Computed values

According to r²SCAN, monoclinic K3RbAu2Sb2 (space group Pm, #6) has a directionally averaged hole effective mass (harmonic mean) of 1.294 m_e, a modulus of rigidity (Hill average) of 8.03 GPa, a Young's modulus (Voigt–Reuss–Hill average) of 21.02 GPa, a ν_H of 0.309 and a polycrystalline longitudinal elastic wave velocity v_l of 2.414 km/s.
According to EV93, tetragonal TlInTeS4 (space group I-4, #82) has an average electron effective mass of 0.59 m_e.
According to MACE-MPA-0 (machine-learned potential), Zr3PdPtNiAl3 (space group P-6) has an elastic stiffness coefficient c44 of 72.59 GPa, a ν_H of 0.360, a polycrystalline longitudinal elastic wave velocity v_l of 4.956 km/s, a polycrystalline transverse sound velocity of 2.316 km/s and a Debye characteristic temperature from elastic data of 300.2 K.
According to HSE, orthorhombic NbPt2 (space group Immm, #71) (+3% [010] uniaxial strain) has an electronic density of states near the Fermi level (within about 0.2 eV) of 0.421 states/eV per atom, an average band velocity magnitude at E_F of 7.906 10⁵ m/s, an energy difference ΔE with respect to the unstrained lattice of 9.440 meV/atom and a uniaxial stress σ (positive in tension) of 6.837 GPa.